1. a-In-Zn-O (cation ratio In:Zn = 1:3), Zn atom (bonded to 4 O; 3.38 Å from the defect) at an O vacancy (charge +2; the missing O was bonded to 2 In and 2 Zn; nearest metals Zn at 1.8 Å, Zn at 2.4 Å, In at 2.6 Å, Zn at 2.6 Å and In at 2.7 Å): r2SCAN meta-GGA (remark: such values missed their lab check; a learned potential made the glass) QCC C_Q for Zn-67 20.0 MHz, asymmetry parameter η of the electric field gradient tensor 0.10
2. reduced-density amorphous InGaZnO4 (ρ = 5.53 g cm⁻³), Zn atom (bonded to 4 O; 2.69 Å from the defect) at interstitial H (charge +1; as a hydroxyl; nearest metals In at 2.6 Å, Zn at 2.7 Å, In at 2.8 Å, Ga at 3.0 Å and In at 3.1 Å): HSE06 on r2SCAN geometries (remark: such values missed their lab check; a learned potential made the glass; the sign means little, as η is near 1) QCC C_Q for Zn-67 12.7 MHz
3. amorphous mixed oxide of indium, gallium and zinc in the atomic proportions 2:1:2, Zn atom (bonded to 4 O at 1.91 to 2.07 Å), defect-free, quenched sample 1: r2SCAN with semicore states (remark: such values missed their lab check; a learned potential made the glass) QCC C_Q for Zn-67 21.3 MHz
4. a-Ga-Zn-O (cation ratio Ga:Zn = 1:2), Zn atom (bonded to 4 O; 3.42 Å from the defect) at interstitial H (charge -1; as H on metal; nearest metals Ga at 1.6 Å, Zn at 1.8 Å, Zn at 2.8 Å, Ga at 2.9 Å and Ga at 2.9 Å): LAK on r2SCAN geometries (remark: such values missed their lab check; a learned potential made the glass; usually not the lowest form at this charge) QCC C_Q for Zn-67 -16.4 MHz
5. amorphous In-Ga-Zn oxide (In:Ga:Zn = 5:1:3), Zn atom (bonded to 4 O at 1.86 to 2.07 Å), defect-free, quenched sample 3: r2SCAN with semicore states (remark: such values missed their lab check; a learned potential made the glass) QCC C_Q for Zn-67 -25.5 MHz
6. amorphous mixed oxide of indium, gallium and zinc in the atomic proportions 1:3:6, Zn atom (bonded to 4 O; 3.72 Å from the defect) at an O vacancy holding one H (charge -1; as H on metal; the missing O was bonded to 1 Ga and 3 Zn; nearest metals Ga at 1.7 Å, Zn at 2.0 Å, Zn at 2.7 Å, Zn at 3.1 Å and Zn at 3.2 Å): HSE06 on r2SCAN geometries (remark: such values missed their lab check; a learned potential made the glass; it may ionize in a larger cell; metals trap two of the electrons, and in HSE06 such forms are almost never as stable as charge +1; the sign means little, as η is near 1) QCC C_Q for Zn-67 -33.1 MHz
7. a-Ga-Zn-O (cation ratio Ga:Zn = 2:1), Zn atom (neighbours O at 1.82 and 1.92 Å; H at 1.58 Å; nearest metal Zn at 2.78 Å; 1.58 Å from the defect) at interstitial H (charge -1; as H on metal; nearest metals Zn at 1.6 Å, Zn at 1.7 Å, Zn at 2.4 Å, Zn at 2.8 Å and Ga at 3.5 Å): LAK on r2SCAN geometries (remark: such values missed their lab check; a learned potential made the glass; usually not the lowest form at this charge; includes a lasting rearrangement of the glass) QCC C_Q for Zn-67 57.5 MHz, asymmetry parameter η of the electric field gradient tensor 0.41
8. amorphous mixed oxide of indium, gallium and zinc in the atomic proportions 2:1:1, Zn atom (bonded to 3 O at 1.90 to 1.94 Å), defect-free, quenched sample 3: r2SCAN meta-GGA (remark: such values missed their lab check; a learned potential made the glass) QCC C_Q for Zn-67 53.7 MHz, asymmetry parameter η of the electric field gradient tensor 0.04
9. amorphous In-Zn oxide (In:Zn = 1:5), Zn atom (bonded to 3 O; 1.66 Å from the defect) at an O vacancy (charge 0; the missing O was bonded to 1 In and 4 Zn; nearest metals Zn at 1.7 Å, Zn at 1.7 Å, In at 2.3 Å, Zn at 2.3 Å and Zn at 2.4 Å): HSE06 on r2SCAN geometries (remark: such values missed their lab check; a learned potential made the glass; it may ionize in a larger cell; the sign means little, as η is near 1) QCC C_Q for Zn-67 -17.6 MHz
10. amorphous In-Ga-Zn oxide (In:Ga:Zn = 2:1:3), Zn atom (bonded to 4 O; 3.36 Å from the defect) at interstitial H (charge -1; as H on metal; nearest metals In at 1.7 Å, Ga at 2.6 Å, Zn at 2.7 Å, Ga at 2.8 Å and Zn at 3.1 Å): HSE06 on r2SCAN geometries (remark: such values missed their lab check; a learned potential made the glass; usually not the lowest form at this charge; includes a lasting rearrangement of the glass; the sign means little, as η is near 1) QCC C_Q for Zn-67 -22.4 MHz
11. amorphous In-Ga-Zn oxide (In:Ga:Zn = 3:1:2), Zn atom (bonded to 4 O; to 5 O without the defect; 2.59 Å from the defect) at an O vacancy (charge 0; the missing O was bonded to 1 In, 1 Ga and 2 Zn; nearest metals In at 1.4 Å, Zn at 1.8 Å, Zn at 2.6 Å, Ga at 3.0 Å and Ga at 3.6 Å): LAK on r2SCAN geometries (remark: such values missed their lab check; a learned potential made the glass) QCC C_Q for Zn-67 -12.4 MHz
12. amorphous mixed oxide of indium, gallium and zinc in the atomic proportions 3:1:1, Zn atom (bonded to 3 O; to 4 O without the defect; 2.00 Å from the defect) at an O vacancy (charge 0; the missing O was bonded to 1 In and 3 Zn; nearest metals In at 1.2 Å, Zn at 2.0 Å, Zn at 2.4 Å, Zn at 2.8 Å and Zn at 3.3 Å): HSE06 on r2SCAN geometries (remark: such values missed their lab check; a learned potential made the glass) QCC C_Q for Zn-67 20.7 MHz
13. amorphous In-Zn oxide (In:Zn = 1:2), Zn atom (bonded to 4 O; 3.35 Å from the defect) at an O vacancy (charge +2; the missing O was bonded to 2 In and 2 Zn; nearest metals In at 2.2 Å, Zn at 2.3 Å, Zn at 2.4 Å, In at 2.6 Å and Zn at 3.4 Å): r2SCAN meta-GGA (remark: such values missed their lab check; a learned potential made the glass; includes a lasting rearrangement of the glass) QCC C_Q for Zn-67 23.5 MHz, asymmetry parameter η of the electric field gradient tensor 0.50
14. amorphous mixed oxide of indium, gallium and zinc in the atomic proportions 1:1:2, Zn atom (bonded to 4 O at 1.91 to 2.11 Å), defect-free, quenched sample 6: LAK on r2SCAN geometries (remark: such values missed their lab check; a learned potential made the glass) QCC C_Q for Zn-67 24.4 MHz
15. amorphous mixed oxide of indium, gallium and zinc in the atomic proportions 1:4:1, Zn atom (bonded to 5 O; 3.47 Å from the defect) at an O vacancy (charge 0; the missing O was bonded to 3 Ga; nearest metals Ga at 1.5 Å, Ga at 1.7 Å, Ga at 2.3 Å, Ga at 3.1 Å and Zn at 3.1 Å): r2SCAN meta-GGA (remark: such values missed their lab check; a learned potential made the glass) QCC C_Q for Zn-67 -15.4 MHz, asymmetry parameter η of the electric field gradient tensor 0.30
16. amorphous mixed oxide of indium, gallium and zinc in the atomic proportions 4:2:3, Zn atom (bonded to 4 O at 1.93 to 2.06 Å), defect-free, quenched sample 4: r2SCAN meta-GGA (remark: such values missed their lab check; a learned potential made the glass) QCC C_Q for Zn-67 23.7 MHz, asymmetry parameter η of the electric field gradient tensor 0.74